DFT results

Crystal; Space group; Theory; Formation energy [eV per atom]
Mn5Ge3; P63/mcm; DFT-r2SCAN; -0.19
K3YSc2Se2S4; C2/m; DFT-HSE06; -1.94
trigonal Au6 In3 Li7 Mg3 Na2 Sn3; P3m1; r²SCAN+rVV10; -0.47
K2Na13; P42/mnm; DFT-r2SCAN; 0.02
cubic Cu3 Nb1 O6; Ia3̄; DFT-r2SCAN; -1.38
tetragonal Co2 Mn2 Ni1 Rh1 Sn2; P4̄m2; DFT-r2SCAN; -0.30
Zr3Co4Si4; Immm; DFT-r2SCAN; -0.70
tetragonal I1 O9 Ta1 Ti1 V2; P4/n; r²SCAN+rVV10; -2.64